According to DFT-PBEsol, the band of the Si-O stretch of OH bonded to Si (one mode per cell) at the reacting site after the step O-H* + HfCl4 → O-HfCl3* + HCl on α-cristobalite SiO$_2$(101) with a trimethylsiloxy grafting density of 2.4 nm⁻² and 2.4 OH groups per nm² (supercell cross-section 1.6 nm²) (remark: not checked against measurements; one of several forms of this termination; the product may have lower forms) has a surface-normal component of the infrared intensity per cell of 13 km/mol.